First-principles data

compound; symmetry; case; functional; result; experimental value
triclinic Ru₃Ir₂Cu₂Al₃; P-1; -; r2SCAN meta-GGA; "lattice constant a 2.966 Å; lattice constant b 6.630 Å; lattice constant c 6.643 Å"; -
V₂AlC MAX phase; -; -; DFT (PBEsol); "lattice constant a 2.878 Å; lattice constant c 13.02 Å"; a = 2.914, c = 13.19 Å (211 MAX phase)
hexagonal Ru₄Pt; P6₃/mmc; -; r2SCAN meta-GGA; "lattice constant a 2.716 Å; lattice constant c 21.70 Å; density 14.36 g/cm³; mean distance to the nearest neighbour 2.627 Å; shortest distance between two atoms 2.604 Å"; -
TaNi5; Cmmm; -; r2SCAN meta-GGA; "lattice constant a 3.596 Å; lattice constant b 10.61 Å; lattice constant c 3.615 Å; density 11.43 g/cm³; mean distance to the nearest neighbour 2.493 Å; shortest distance between two atoms 2.458 Å"; -
GaS; C2/m; -; r²SCAN+D3(BJ); "lattice constant a 16.00 Å; lattice constant b 3.579 Å; lattice constant c 9.395 Å"; -
FeRhCo2N; P2/m; C substituting for N, 1 in 6; r2SCAN meta-GGA; "lattice constant a 3.745 Å; lattice constant b 3.745 Å; lattice constant c 3.884 Å; mean distance from the doped site to its 6 nearest neighbours 1.897 Å; change in volume per atom 0.273 %"; -
triclinic SbP; P-1; -; r²SCAN+D3(BJ); "lattice constant a 3.192 Å; lattice constant b 5.597 Å; lattice constant c 6.108 Å"; -
tetragonal Ca₆RuO₈; I4/mmm; -; DFT (PBEsol); "lattice constant a 6.625 Å; lattice constant c 9.369 Å"; -
rhombohedral perovskite LaAlO₃; -; europium incorporated on the lanthanum sublattice, 1 in 8; DFT (PBEsol); "lattice constant a 5.346 Å; lattice constant c 13.02 Å; mean distance from the doped site to its 12 nearest neighbours 2.658 Å; change in volume per atom -0.487 %"; -
SiO2; P6322; Re substituting for Si, 25% Re; r2SCAN meta-GGA; "lattice constant a 5.088 Å; lattice constant c 9.182 Å; mean distance from the doped site to its 4 nearest neighbours 1.895 Å; change in volume per atom 9.425 %"; -
cubic PdAl₂; Fm-3m; lead incorporated on the aluminum sublattice, 1 in 32; r2SCAN meta-GGA; "lattice constant a 5.929 Å; mean distance from the doped site to its 4 nearest neighbours 2.704 Å; change in volume per atom 1.363 %"; -
tetragonal RuCo₂CuAl₄; P4/mmm; nickel incorporated on the cobalt sublattice (site 1 of 2), 1 in 8; r2SCAN meta-GGA; "lattice constant a 4.121 Å; lattice constant c 5.760 Å; mean distance from the doped site to its 8 nearest neighbours 2.536 Å; change in volume per atom 0.220 %"; -
stannite Cu₂HgSiTe₄; -; -; r2SCAN meta-GGA; "lattice constant a 6.151 Å; lattice constant c 11.85 Å"; a = 6.095 Å (tetragonal)
tetragonal ZnIn₂SnP₄; I-42m; cadmium incorporated on the indium sublattice, 1 in 8; r2SCAN meta-GGA; "lattice constant a 5.749 Å; lattice constant c 11.66 Å; mean distance from the doped site to its 4 nearest neighbours 2.550 Å; change in volume per atom -0.253 %"; -
trigonal Mg₃HgZn₂Te₆; P3m1; -; r2SCAN meta-GGA; "lattice constant a 4.487 Å; lattice constant c 22.24 Å"; -
GdVO4; I41/amd; Ir substituting for V, 1 in 6; DFT (PBEsol); "lattice constant a 7.197 Å; lattice constant c 6.355 Å; mean distance from the doped site to its 4 nearest neighbours 1.838 Å; change in volume per atom 1.269 %"; -